Crystal; Symmetry; experimental value; Theory; Result
LiNbTe2; P63/mmc; -; r2SCAN, of the electrons alone, at long wavelengths; "index of refraction (n) 3.891; linear birefringence 1.282"
rubidium metaborate (RbBO₂); R3̄m, rhombohedral; -; r2SCAN, of the electrons alone, at long wavelengths; "index of refraction (n) 1.402; linear birefringence 0.114"
lithium yttrium indium oxide (Li₂YInO₄); I4̄m2, tetragonal; -; r2SCAN, of the electrons alone, at long wavelengths; "index of refraction (n) 1.948; linear birefringence 0.010"
La₂HgO₂Se₂; P4₂/nmc, tetragonal; -; r2SCAN, of the electrons alone, at long wavelengths; "index of refraction (n) 2.594; linear birefringence 0.104"
NiGeS; Pca2₁, orthorhombic; -; r2SCAN, of the electrons alone, at long wavelengths; "index of refraction (n) 5.042; linear birefringence 0.127"
Tl2ZnF4; I4/mmm; -; HSE06, of the electrons alone, at long wavelengths; "index of refraction (n) 1.762; linear birefringence 0.016"
cesium gold sulfide (CsAuS); Cmcm, orthorhombic; -; r2SCAN, of the electrons alone; index of refraction (n) 2.025
radium magnesium fluoride (Ra₂MgF₆); I4/mmm, tetragonal; -; r2SCAN, of the electrons alone, at long wavelengths; "index of refraction (n) 1.570; linear birefringence 0.008"
RbHgScTe3; Cmcm; -; r2SCAN, of the electrons alone, at long wavelengths; "index of refraction (n) 2.814; linear birefringence 0.866"
SrHf(PO4)2; C2/m; -; r2SCAN, of the electrons alone, at long wavelengths; "index of refraction (n) 1.683; linear birefringence 0.023"
BST50 (BaSrTi₂O₆); Pmm2, orthorhombic; Ba0.5Sr0.5TiO3 (alloy, Pm-3m): refractive index 1.97 (film, at 800 nm); r2SCAN, of the electrons alone, at long wavelengths; "index of refraction (n) 2.323; linear birefringence 0.085"
Ge3TeI2Br2; C2; -; r2SCAN, of the electrons alone; "index of refraction (n) 2.750; linear birefringence 0.913"